First-principles data

When Ba2CaPdO6 in Fm-3m is calculated with DFT (r2SCAN), the Ba 5d projected DOS at the Fermi level (states/eV per Ba atom) is 0.12, the Ca 3d projected DOS at the Fermi level (states/eV per Ca atom) is 0.050, the Pd 4d projected DOS at the Fermi level (states/eV per Pd atom) is 1.24 and the O 2p projected DOS at the Fermi level (states/eV per O atom) is 0.95.

We ran DFT (r2SCAN) on CoPdSe4 in P21/c and found that its Co 3d electron count per atom (filled states) is 7.7, its occupied Co 3d band centre relative to EF is -2.05 eV, its Pd 4d electron count per atom (filled states) is 9.0, its occupied Pd 4d band centre relative to EF is -3.60 eV, its Se 4p electron count per atom (filled states) is 4.3 and its occupied Se 4p band centre relative to EF is -4.46 eV.

We ran r2SCAN+U on Ba2NdMoO6 in #12 and found that its magnitude of the Mo quadrupole coupling constant is 3.49 MHz and its frequency of the uppermost Mo NQR line is 1.04 MHz.

When BaSr3Bi2O in #107 is calculated with r2SCAN+rVV10, the ab-plane effective electron mass is 0.17 m_0 and the effective electron mass in the c direction is 1.0 m_0.

When Sc8CO3N4 in R-3m is calculated with DFT (r2SCAN), the Sc 3d projected DOS at the Fermi level (states/eV per Sc atom) is 0.30, the C 2p projected DOS at the Fermi level (states/eV per C atom) is 0.080, the O 2p projected DOS at the Fermi level (states/eV per O atom) is 0.033 and the N 2p projected DOS at the Fermi level (states/eV per N atom) is 0.039.

We ran DFT (r2SCAN) on calcium dicarbide (CaC2) in #71 and found that its ⟨q_Bader⟩(Ca) is 1.57 e and its ⟨q_Bader⟩(C) is -0.79 e.

When ordered Sr1.75Ca0.25CoFeO6 in #160 is calculated with r2SCAN+U, the electronic density of states at the Fermi level N(EF) is 0.13 per eV per atom.

When C20H32MnN6O12 in P-1 is calculated with r2SCAN+rVV10, the zz component of the Mn electric-field-gradient tensor in its principal axis system is 4.25 ×10²¹ V/m², the EFG asymmetry parameter η at the Mn site is 0.22, the magnitude of the Mn quadrupole coupling constant is 33.9 MHz and the frequency of the uppermost Mn NQR line is 10.1 MHz.